2H-tantalum(IV) sulfide / optB86b-vdW / calculated band gap E_g 0.00 eV